HSE06 gives InLa2SbN2 (space group R3m) a formation enthalpy of -0.98 eV per atom. r2SCAN+U predicts that Ca2AlV2O9 (space group P21/m) has a formation enthalpy of -2.82 eV per atom.